Within HISS, Ti$_{4}$InSnC$_{2}$ (space group P-6m2, hexagonal) is found to have an electronic density of states near the Fermi level (within about 0.4 eV) of 0.302 states/eV per atom. Within vdW-DF2, W substituting for V (site 3 of 3) in V10Si6C (space group P-31m) (1 in 20) is found to have an electronic density of states near the Fermi level (within about 0.4 eV) of 0.727 states/eV per atom. Within DFT (r2SCAN), a $\mathrm{Li_{Mg}}$ center in MgAg$_{2}$TeSe$_{4}$ (space group Imma, orthorhombic) (1-in-4 replacement) is found to have an electronic density of states near the Fermi level (within about 0.4 eV) of 0.336 states/eV per atom. Within DFT-PBEsol, Ta$_{3}$NbW$_{5}$ (space group Imm2, orthorhombic) is found to have an electronic density of states near the Fermi level (within about 0.4 eV) of 0.641 states/eV per atom and a ΔE$_{mix}$ vs. I4/mmm Nb$_{4}$W$_{5}$ and I4/mmm Ta$_{4}$W$_{5}$ of -0.290 meV per atom.